CCSD(T)//ωB97X-D3(BJ) predicts that gaseous Ni(C2H4)(CO) (name: carbonyl(ethylene)nickel) (remark: not checked against measurements; spin-contaminated) has an EA_adiab of 0.32 eV and a vertical detachment energy of the anion of 0.50 eV. ωB97M-V//ωB97X-D3(BJ) gives gaseous CH3CH2OCH2CH2 (remark: not checked against measurements) an adiabatic electron affinity for forming the anion as weakly bound fragments of 1.13 eV. B2GP-PLYP-D3(BJ)//ωB97X-D3(BJ) gives gaseous HfF4(NHMe2) (name: (dimethylamine)tetrafluorohafnium) (remark: not checked against measurements; the ion is at best metastable; a dipole-bound anion wouldn't show in this basis) an EA_adiab of -0.33 eV. PBE0-D3(BJ)//ωB97X-D3(BJ) gives gaseous Zn(OH)(Me-amd) (name: (N,N'-dimethylacetamidinato)(hydroxo)zinc) (remark: not checked against measurements; the ion is at best metastable; a dipole-bound anion wouldn't show in this basis) an EA_adiab of -0.20 eV. r²SCAN-D4//ωB97X-D3(BJ) predicts that gaseous Hf(MeCp)2Me(OMe) (name: methoxo(methyl)bis(methylcyclopentadienyl)hafnium) (remark: not checked against measurements; more diffuse functions might bind the anion more; the ion is at best metastable) has an EA_adiab of -0.23 eV and a vertical detachment energy of the anion of 0.21 eV. CCSD(T)//ωB97X-D3(BJ) gives gaseous HfI3 (name: hafnium triiodide) (remark: not checked against measurements; a ground state's spin is unsure) an EA_adiab of 1.45 eV. ωB97M-V//ωB97X-D3(BJ) predicts that gaseous Co(CO)2 (name: dicarbonylcobalt) (remark: not checked against measurements; the double hybrid and the other functionals disagree; a ground state's spin is unsure; spin-contaminated) has an EA_adiab of 0.69 eV and a vertical detachment energy of the anion of 0.84 eV. ωB97M-V//ωB97X-D3(BJ) predicts that gaseous BF2(SMe2) (name: (dimethyl sulfide)difluoroboron) (remark: not checked against measurements) has an adiabatic electron affinity for forming the anion as weakly bound fragments of 1.07 eV.